When the homogeneous gas reaction SiH3I + H → SiH3 + HI (abstraction by H) is calculated with ωB97X-D3(BJ), the H-I bond length in the second product (bond formed by the reaction) is 1.61 angstrom and the H–I Mayer bond order in the second product (new bond) is 0.99. We ran DD-PBE0 on r2SCAN geometries on an extra Cu atom in amorphous LaAlO3 (charge +2, Fermi level at mid-gap, mean over cells' lowest sites) (remark: not checked against measurements; a learned potential made the glass) and found that its solution energy relative to an isolated Cu atom is -1.91 eV. We ran ωB97X-D3(BJ) on gaseous Ru(CO)4(NH3) (name: amminetetracarbonylruthenium) and found that its largest carbon–ruthenium–nitrogen bond angle is 180 °. We ran PBEsol ΔSCF on r2SCAN+rVV10 geometries on an O atom (bonded to C and Ge; one of 4 alike) of gaseous tetramethoxygermane (Ge(OMe)4) (free molecule) and found that its O 1s BE (vs. E_vac, one-point calibration to experiment) is 537.94 eV and its oxygen 1s core-electron binding energy shift (ΔCEBE) from O bonded to 2 H in gaseous H2O is -1.96 eV. When OH adsorbed on bare hexagonal La2O3(0001) (coverage 0.83 per nm², intact) is calculated with HSE06-D3//r2SCAN+rVV10 (remark: not checked against measurements), the adsorbate binding energy Eb (more negative = stronger binding) is -1.38 eV. We ran PBE0-D3(BJ)//ωB97X-D3(BJ) on gaseous MnO2Cl (name: chlorodioxomanganese) (remark: the singlet is spin-contaminated, so the true gap is probably about twice this; a ground state's spin is unsure) and found that its electronic energy of the singlet state with respect to the triplet state is 0.35 eV. When wurtzite ZnO with Mg on 50% of the cation sites ((0001) film at 0% biaxial strain, one quasi-random Zn24Mg24O48 cell) is calculated with DFT (LDA) (remark: not checked against measurements), the open-circuit longitudinal sound velocity along the c axis is 7.08 km s⁻¹. When lateral Mn diffusion within the coincidence-lattice interface of Cu(111) on Ti-terminated TiN(111) (4:3 supercell match, relative rotation 30°, with the strain (-2.4% and -2.4%) applied to TiN) is calculated with DFT-PBEsol (remark: the same calculation in r2SCAN missed its lab check; an idealized interface; may depend on the cell's width), the segregation energy, E_seg, with respect to the most stable bulk site in Cu (negative for attraction) is -0.08 eV. We ran r2SCAN + T-matrix and Boltzmann transport on a fluorine-for-phosphorus substitution (F_P) in zinc-blende aluminium phosphide (charge state 0, off-center F resembling a vacancy-interstitial pair, defect density 1e20 cm⁻³) (remark: this method missed its lab check) and found that its thermal conductivity (lattice part, 200 K) is 60.0 W m⁻¹ K⁻¹, its thermal conductivity (lattice part, 400 K) is 34.6 W m⁻¹ K⁻¹ and its thermal conductivity (lattice part, 600 K) is 25.4 W m⁻¹ K⁻¹. We ran HSE06 on r2SCAN geometries on an O atom (bonded to 3 In and 1 Ga at 1.96 to 2.28 Å) in amorphous InGaZnO4 (quenched structure 4, no defects) (remark: such values missed their lab check; a learned potential made the glass; the sign means little, as η is near 1) and found that its ¹⁷O C_Q is -1.80 MHz. When a surface Ir atom (bonded to 9 Ir, and to Ga of the adsorbate; 1.2 Å below the adsorbate-free surface's top heavy atom; one of 2 alike) beside reacted GaEt3 (split into C2H5Ga (on Ir and O), C2H5 (on O) and C2H5 (on Ir)) on (2×2) phase of fcc-site O on Ir(111) at 1/4 ML coverage (adsorbate coverage of 0.98 per nm²) is calculated with RPBE ΔSCF on r2SCAN+rVV10 geometries (remark: its lab check passed, but had no case like this; other products may be lower), the binding energy of the Ir 4f7/2 photoemission line (zero at the Fermi level, calibrated using one measured line) is 60.43 eV and the Ir 4f7/2 binding energy shift relative to the substrate peak is -0.37 eV. When the (203)[010] symmetric tilt grain boundary in C11b MoSi2 is calculated with DFT (r2SCAN) (remark: not checked against measurements), the work of separation (W_sep) is 3.23 J/m^2. When the reaction RuCp2 → C10H9Ru* + H* (by C-H scission, on the surface's metal atoms; RuCp2 = bis(cyclopentadienyl)ruthenium) at a full inhibitor layer of pyridine (bound by pyridine → C5H4N* + ½ H2; 4.5 per nm²), less one molecule per cell, on clean (100) surface of TiN (A = 1.78 nm², P = 10 Pa) is calculated with transition-state theory on r2SCAN+rVV10 (remark: not checked against measurements; a higher saddle may lie on the way; assumes that the H is carried off; from a constrained structure, not a true saddle; other bonds change too; the inhibitors move aside, over an unknown barrier; with estimated vibrations), the base-10 logarithm of the per-site net rate in s⁻¹ at 150 °C, assuming no competing reactions is -31.0, the base-10 logarithm of the per-site net rate in s⁻¹ at 250 °C, assuming no competing reactions is -25.0 and the base-10 logarithm of the per-site net rate in s⁻¹ at 350 °C, assuming no competing reactions is -20.9. We ran r2SCAN+rVV10//rev-vdW-DF2 on NH on Cu(111) (supercell area of 0.9 nm²) (remark: the surface itself rearranges; at best metastable in rev-vdW-DF2; may be far too high, as forms that rebuild the surface were set aside) and found that its E_f per adsorbate at 10.0 nm⁻² (average, referenced to NH3(g) and H2(g)) is 1.14 eV and its E_f per adsorbate at 11.1 nm⁻² (average, referenced to NH3(g) and H2(g)) is 1.30 eV. We ran rev-vdW-DF2 on the transition state of oxygen in-diffusion at the Al–Sc-terminated Al3Sc(111) surface (4.6 oxygen adatoms per square nanometer (4 per cell), all left on the surface but the most weakly bound, which is between its best surface site and its best buried site no deeper than 2.15 Å) and found that its perpendicular height of oxygen measured from the outermost atoms of the clean surface is -0.11 angstrom, its nearest-neighbor O–Al distance is 1.77 angstrom, its nearest-neighbor O–Sc distance is 2.06 angstrom, its distance d_O–O to the nearest neighbouring O of the overlayer is 2.49 angstrom and its Bader charge on O is -1.66 e. We ran transition-state theory on HSE06-D3(BJ)//r2SCAN+rVV10 on the reaction OH* + AcOH → OAc* + H2O (AcOH = acetic acid) on non-crystalline SiO2 with 4.1 surface OH groups per square nanometer (A = 1.45 nm², P = 10 Pa) (remark: r2SCAN+rVV10 missed its lab check on sticking probabilities; one patch of a glass that a learned potential made; the slab has a lower form) and found that its base-10 logarithm of the per-site net rate in s⁻¹ at 150 °C, assuming no competing reactions is -1.7, its base-10 logarithm of the per-site net rate in s⁻¹ at 250 °C, assuming no competing reactions is -1.6, its base-10 logarithm of the per-site net rate in s⁻¹ at 350 °C, assuming no competing reactions is -1.6 and its base-10 logarithm of the per-site net rate in s⁻¹ at 450 °C, assuming no competing reactions is -1.5. When adsorbed NiI2 on the Ni-terminated (100) surface of δ-Ni2Si (axis convention b < a < c) is calculated with detailed balance with unit sticking on rev-vdW-DF2 (remark: this method missed its lab check on binding energies; some starts fell apart, so it may be short-lived), the log10 of the desorption rate constant in s⁻¹ at 200 °C is -32.0, the log10 of the desorption rate constant in s⁻¹ at 300 °C is -23.4 and the log10 of the desorption rate constant in s⁻¹ at 400 °C is -17.3. We ran TASK on a stack of SiO2 on GaN(1-100) (interface 2) (remark: one small model of the interface; the same calculation in HSE06 missed its lab check) and found that its valence-band offset between GaN and amorphous SiO2, positive when the GaN VBM is higher is 1.08 eV and its conduction band minimum of amorphous SiO2 relative to the GaN conduction band minimum is 4.31 eV. When a germanium-for-molybdenum substitution (Ge_Mo) in Mo3Si (trimolybdenum silicide) in Pm-3n, no. 223 is calculated with RPBE + defect scattering theory (remark: not checked against measurements), the dρ_0/dc (c → 0) is 16.9 μΩ cm per at.%. We ran ωB97X-D3(BJ) on gaseous Si(OMe)2(OiPr) (name: isopropoxodimethoxosilicon) and found that its energy of zero-point vibrations is 5.040 eV. We ran r2SCAN with semicore states on a Zn atom (bonded to 4 O at 1.94 to 2.04 Å) in In-Ga-Zn oxide (amorphous, 5:1:3 metal atomic ratio) (quenched structure 2, no defects) (remark: such values missed their lab check; a learned potential made the glass) and found that its ⁶⁷Zn quadrupolar coupling constant C_Q is 18.5 MHz. We ran a collision-limit estimate on ωB97M-V//PBE0-D3(BJ) on the gas-phase reaction VH4 → VH3 + H (remark: not checked against measurements) and found that its common logarithm of an upper bound on the high-pressure-limit rate constant in s⁻¹ at 200 °C is -1.4, its common logarithm of an upper bound on the high-pressure-limit rate constant in s⁻¹ at 300 °C is 1.7 and its common logarithm of an upper bound on the high-pressure-limit rate constant in s⁻¹ at 400 °C is 3.8. We ran DFT-PBEsol on C on O's site in a stack of amorphous HfO2 between TaN(001) electrodes (2.1 Å from the electrode's outer plane at interface 1, at a site bonded to 3 Hf + 1 Ta, 8.0×10¹³ per cm²) (remark: one site in one model) and found that its Bader charge transfer from defect to electrode, in electrons gained by the electrode is 0.00 and its Bader charge on C is -1.74 e. When Mo(NtBu)2(NMe2)2 adsorbed on bare Cu2O(111) (0.81 intact molecules per nm²) is calculated with r2SCAN+rVV10, the shortest Mo_ads–O_surf bond distance is 2.15 angstrom, the shortest N_ads–Cu_surf bond distance is 1.92 angstrom, the largest Δr(Mo–N) upon adsorption is 0.271 angstrom, the largest Δr(C–N) upon adsorption is 0.033 angstrom and the largest Δr(C–H) upon adsorption is -0.013 angstrom.